Calculated properties

formula  space group  system  method  remark  result
SnGa3Cu4La2  C222  Au_Ga (5-fold site), 1 in 9  PET-OMAD-S (machine-learned potential)  -  substitution energy 0.14 eV
(11-20) Ga2Ru3V3 surface  R3m  4.2 Å film  DFT-r2SCAN  -  electronic density of states near the Fermi level (within about 0.2 eV) 0.753 states/eV per atom
ordered Ta0.875Nb0.125N  P-6m2  -  DFT-r2SCAN  -  computed band gap 0.00 eV
Pd5NiGeSi2  Amm2  (010) surface, 5.6 Å film  DFT-r2SCAN  -  surface energy 1.51 J/m2
(10-11) AlB2-type scandium diboride surface  -  12.8 Å film  vdW-DF3-opt2  -  electronic density of states near the Fermi level (within about 0.2 eV) 0.298 states/eV per atom
Zn3Mg2Se4Te  R3m  V_Mg^{0} (next to 1 Se and 3 Te), 40-atom cell  DFT-HSE06  -  computed HOMO-LUMO energy gap ΔE_HL 0.000 eV
Ru2CoIr12  I4/m  -  BEEF-vdW  -  net magnetic moment μ 0.10 μB per atom
Al6ZnAg3  P-3m1  Al_Ag^{0} (site 2 of 2), 40-atom cell, from the pure elements  DFT-PBEsol  -  formation energy E_f 0.49 eV
VRb2Cl3F  Immm  -  AM05  not the ground state; doubtful: it includes the strain energy of another functional's geometry  ΔH_f -1.96 eV per atom
Al3ZnY4  P4/mmm  -  r2SCAN+SOC  -  ΔH_f -0.45 eV per atom
Ga4AlN3As2  P1  -  DFT-HSE06  -  average distance d_avg from Al to the 2 nearest atoms 1.903 Å
Ni3Co2RuTa2  Amm2  -  SevenNet-l3i5 (machine-learned potential)  -  B_0 225 GPa